Q: What does DFT-PBEsol give for BaLaO₆I in P312, no. 149 (remark: doubtful)?
A: The formation energy is -2.00 eV/atom.

Q: What does DFT-r2SCAN give for rock-salt zirconium monosulfide in Fm3̄m, no. 225?
A: The formation energy is -1.60 eV/atom.

Task: estimate the mBEEF result for TiCoCu in Cmcm, no. 63 (remark: doubtful: it includes the strain energy of another functional's geometry).
Answer: formation energy -0.26 eV/atom

Q: What does vdW-DF-cx give for ZrNiSi in Pnma, no. 62 (remark: doubtful: it includes the strain energy of another functional's geometry)?
A: The formation energy is -0.96 eV/atom.

Q: What does TM give for TiPtSe₂Te₂ in P3m1, no. 156 (remark: doubtful: it includes the strain energy of another functional's geometry)?
A: The formation energy is -0.64 eV/atom.

Q: What does SCAN+rVV10 give for Ti₅TeS₃ in Cm, no. 8 (remark: doubtful: it includes the strain energy of another functional's geometry)?
A: The formation energy is -1.28 eV/atom.

Task: estimate the BEEF-vdW result for monoclinic NiCo₂Se₄.
Answer: formation energy -0.24 eV/atom

Q: What does AM05 give for CsYCdCl6 in P312 (remark: doubtful: it includes the strain energy of another functional's geometry)?
A: The formation energy is -1.95 eV/atom.

Q: What does SevenNet-l3i5 (machine-learned potential) give for Mo2VS6 in C2/m (remark: doubtful: it includes the strain energy of another functional's geometry)?
A: The formation energy is -0.68 eV/atom.

Q: What does SevenNet-l3i5 (machine-learned potential) give for Sc₄FeCo₃ in P4/mmm, no. 123?
A: The formation energy is -0.34 eV/atom.

Q: What does MACE-MPA-0 (machine-learned potential) give for CaSbAsO6 in P-31m?
A: The formation energy is -1.98 eV/atom.

Task: estimate the DFT-r2SCAN result for Sn₃GaN in Cmcm, no. 63.
Answer: formation energy 0.44 eV/atom